| Crystal | Symmetry | Theory | Result |
|---|---|---|---|
| tetragonal La2SbTe3 (111) surface | No. 129 | r2SCAN+rVV10 | surface energy 0.6 J/m2 |
| hexagonal Mg5Pd intermetallic | No. 189 | r2SCAN | volume 19 Å³/atom |